First-principles data

Within HSE06, BaCaTi2O6 [Amm2] is found to have a calculated least direct gap of 4.41 eV.
Within r2SCAN, Gadox (Gd<sub>2</sub>O<sub>2</sub>S) is found to have a net moment of 0.00 μB/atom.